PSeSi (Pnna); r2SCAN+rVV10; bulk modulus B<sub>0</sub> 29 GPa
FH<sub>2</sub>NZn (P2<sub>1</sub>2<sub>1</sub>2<sub>1</sub>); r2SCAN+rVV10; bulk modulus B<sub>0</sub> 35 GPa